Computed values

| crystal | space group | system | theory | remark | result |
|---|---|---|---|---|---|
| B4NPAs2 | P-4m2, No. 115 | - | GGA-PBEsol | without LO-TO splitting | top optical phonon 829 cm⁻¹ |
| Ni3Al3Co2 | Pm, No. 6 | on the lattice of Co2Pd3Ni3 | HSE | - | net moment 0.5 μB per atom |
| Zn5Mg2S7 | R3m, No. 160 | - | r²SCAN | - | lattice constant a 3.858 Å; lattice constant c 66.56 Å; density 3.483 g/cm³; mean distance to the nearest neighbour 2.352 Å |
| CdPt2Cr | P4/mmm, No. 123 | +2.4% uniaxial strain along [110], other dimensions held | GGA-PBEsol | - | theoretical band gap 0.0 eV |